{"compound": "monoclinic CsSc5S8", "space_group": "C2/m", "method": "HSE06", "calculated direct gap Eg^dir [eV]": 2.71}
{"compound": "cubic FeTeSe", "space_group": "P2_13", "method": "HSE06", "calculated Eg [eV]": 0.34}
{"compound": "orthorhombic LaCuSn2", "space_group": "Cmcm", "method": "r2SCAN", "volume [Å³ per atom]": 24.5}
{"compound": "TlAuS", "space_group": "Pnma", "method": "r2SCAN+rVV10", "volume [Å³ per atom]": 25.2}
{"compound": "tetragonal MgP2N4", "space_group": "I-4", "method": "r2SCAN", "crystallographic density Dx [g/cm3]": 3.13, "cohesive energy per atom [eV atom⁻¹]": 4.80}
{"compound": "monoclinic Pb7S2I10", "space_group": "Pm", "method": "PBE", "volume [Å³ per atom]": 43.1}
{"compound": "rhombohedral Li5GaPb", "space_group": "R3m", "method": "r2SCAN", "shear modulus [GPa]": 23.3, "modulus of elasticity [GPa]": 55}
{"compound": "CsNiMnF6", "space_group": "Imma", "method": "r2SCAN", "largest atomic magnetic moment [Bohr magnetons]": 3.26, "magnetisation μ0M [T]": 0.00, "min(E_non-FM) − EFM [meV per magnetic atom]": -17}
{"compound": "tetragonal LiMnTe2", "space_group": "I-42d", "method": "PBE", "largest atomic magnetic moment [Bohr magnetons]": 3.78, "magnetisation μ0M [T]": 0.38, "spin polarization ratio at the Fermi energy (absolute value) [%]": 100, "min(E_non-FM) − EFM [meV per magnetic atom]": 63.3}
{"compound": "orthorhombic MgMnO2(OH)2", "space_group": "Fdd2", "method": "r2SCAN", "volume [Å³ per atom]": 7.7}
{"compound": "cubic TlAgS", "space_group": "P2_13", "method": "r2SCAN+rVV10", "volume [Å³ per atom]": 24.6}
{"compound": "K2Ra2V3F12", "space_group": "P3m1", "method": "r2SCAN+rVV10", "calculated direct gap Eg^dir [eV]": 2.24}